According to rev-vdW-DF2//r2SCAN+rVV10, the reaction Ru(EtCp)2 → C14H17Ru* + H* (by C-H scission, on the surface's metal atoms; Ru(EtCp)2 = bis(ethylcyclopentadienyl)ruthenium) at a full inhibitor layer of phenylphosphonic acid (bound by PhPO3H2 → PC6H6O3* + ½ H2; 4.5 per nm²) on bare TiN(100) (1.78 nm² cell) (remark: not checked against measurements; from a constrained structure, not a true saddle) has a transition-state energy (relative to the separated reactants) of 3.15 eV and a shift of the transition-state energy by the inhibitor (inhibited less uninhibited surface, each at its best site) of 2.67 eV.
According to transition-state theory on ωB97M-V//r2SCAN+rVV10, bis(ethylcyclopentadienyl)ruthenium adsorbed on aminated m-HfO$_2$(001) with 3.8 bridging NH$_2$/nm² and 3.8 bridging OH/nm² (1.06 nm² supercell) (remark: not checked against measurements; crowded by its periodic images; the slab has a lower form) has a Arrhenius activation energy of molecular desorption (250 °C) of 1.00 eV, a log10 of the rate constant of molecular desorption in s⁻¹ (150 °C) of 5.9, a log10 of the rate constant of molecular desorption in s⁻¹ (250 °C) of 8.2, a log10 of the rate constant of molecular desorption in s⁻¹ (350 °C) of 9.8 and a log10 of the rate constant of molecular desorption in s⁻¹ (450 °C) of 10.9.
At the transition-state theory on r2SCAN+rVV10 level, the reaction Ru(cymene)(chd·H)* + H2 → RuH(cymene)* + chd·H2 on amorphous SiO$_2$ with 4.1 OH·nm⁻² following the surface reaction O-H* + Ru(cymene)(chd) → O-Ru(cymene)(chd·H)* (lateral cell area 1.45 nm², under 10 Pa of gas) (remark: not checked against measurements; a higher saddle may lie on the way; a lower path may exist; a structure isn't fully relaxed; one patch of a glass that a learned potential made; the precursor's own reaction is doubtful; the slab has a lower form; with estimated vibrations) shows a log10 of the prefactor of the reaction from the adsorbed state in s⁻¹ (250 °C) of 9.8 and a log10 of the rate constant of the reaction from the adsorbed state in s⁻¹ (250 °C) of -2.9.
At the r2SCAN+rVV10 level, tricarbonyl(trimethylenemethane)ruthenium adsorbed on a full inhibitor layer of (dimethylamino)dimethyl(3,3,3-trifluoropropyl)silane (bound by SiMe2(C2H4CF3)(NMe2) → SiC7H15NF3* + ½ H2; 1.9 per nm²), less one molecule per cell, on clean ruthenium (0001) surface (1.57 nm² supercell) (remark: not checked against measurements) shows a molecular adsorption energy (negative if bound) of -1.28 eV.
At the transition-state theory on rev-vdW-DF2//r2SCAN+rVV10 level, tetrakis(dimethylamido)hafnium adsorbed on a full inhibitor layer of diethyl disulfide (bound by Et2S2 → 2 C2H5S*; 2.7 per nm²), less one molecule per cell, on clean tungsten (110) surface (1.48 nm² supercell) (remark: not checked against measurements; with estimated vibrations) shows a Arrhenius activation energy of molecular desorption (250 °C) of 0.67 eV, a log10 of the rate constant of molecular desorption in s⁻¹ (150 °C) of 11.1 and a log10 of the rate constant of molecular desorption in s⁻¹ (250 °C) of 12.6.
According to rev-vdW-DF2//r2SCAN+rVV10, (cyclopentadienyl)tris(dimethylamido)hafnium adsorbed on a full inhibitor layer of isopropanol (bound by iPrOH → C3H7O* + ½ H2; 3.4 per nm²) on bare Cu(111) (1.48 nm² cell) (remark: not checked against measurements) has a molecular adsorption energy (negative if bound) of -0.58 eV.